* m-HfO2, Ca_Hf-Si_Hf pair, charge -1, spin 1/2, about C1 symmetry, nucleus: O with 1 O at 2.10 Å and 3 Hf at 2.10 to 2.15 Å, 2.1 Å from the atom with the most spin: hybrid DFT (HSE06) (remark: this charge is never the stable one) smallest-magnitude principal value of the ¹⁷O hyperfine tensor -0.42 MHz, ¹⁷O HFC principal value Aii (second largest in magnitude) -0.97 MHz, ¹⁷O principal hyperfine coupling constant (largest in magnitude) -235 MHz, core contribution to the ¹⁷O Fermi contact term 66.7 MHz